First-principles data

* D03 WTa3: r2SCAN (remark: doubtful) reflectance at 589 nm 45.53 %
* MgInBi (F-43m), neutral Mg interstitial, 24-atom cell, from the pure elements: MACE-MPA-0+D3(BJ) (machine-learned potential) defect formation energy -0.31 eV
* Ge4 Ni3 Pt3 (Amm2, no. 38), neutral Va_Ni center (9-fold site), 30-atom host supercell: PBEsol density of states within about 0.4 eV of the Fermi level 0.407 states/eV per atom
* PbSn2HgTe4 (Pmmm): r2SCAN (remark: doubtful) density of states within about 0.4 eV of the Fermi level 0.242 states/eV per atom
* Ge2SiC (Pm): r2SCAN lattice constant a 6.260 Å, lattice constant b 3.536 Å, lattice constant c 8.654 Å
* L12 TiCo3: PBEsol density of states within about 0.4 eV of the Fermi level 1.354 states/eV per atom, spin polarisation near the Fermi level -13.68 %, largest spin moment on one atom 0.265 μB
* 2Ha-tantalum diselenide: HSE06+D3(BJ) density of states within about 0.4 eV of the Fermi level 0.544 states/eV per atom
* CoNi5 (P-6m2), (11-20) surface, 7.3 Å film: PBEsol density of states within about 0.2 eV of the Fermi level 1.524 states/eV per atom, spin polarisation near the Fermi level -81.51 %, largest spin moment on one atom 1.959 μB
* Ge3 Se4 (110) surface (C2/m, no. 12), 14.3 Å slab: PBEsol mean distance to the nearest neighbour 2.486 Å, distance between the film's outermost nuclei 13.29 Å, shortest distance between two atoms 2.396 Å
* Ni (Fm-3m), Pb substituting for Ni, 1 in 27: PBEsol density of states within about 0.4 eV of the Fermi level 1.516 states/eV per atom, spin polarisation near the Fermi level -59.54 %, largest spin moment on one atom 0.667 μB
* Au1 Si1 Y1 (001) surface (Pnma, no. 62), 3.9 Å slab: HSE06 work function 2.65 eV
* Cu3 Sb1 Te4 (Fmm2, no. 42): PBEsol volume 27.2 Å³/atom